InTaF6 (Fm-3m) / r2SCAN shifted to the HSE06 gap / onset of direct absorption at 10 per μm 6.27 eV / direct absorption at 589 nm 0.00 per μm / efficiency of an ideal solar cell 0.5 μm thick by direct absorption 0.0 %